Computed values

Ag₁₂Zn₃Ga (space group P4/mmm), neutral zinc-on-silver antisite (site 1 of 5), 32-atom cell, chemical potentials of the pure elements
functional: GAM
remark: doubtful: it includes the strain energy of another functional's geometry
energy of formation: -0.19 eV

RhAg₃Zn₄ (space group P4/mmm), (110)-oriented surface, d_slab = 6.5 Å
functional: hybrid DFT (HSE06)
remark: doubtful: it includes the strain energy of another functional's geometry
E_surf: 1.09 J m-2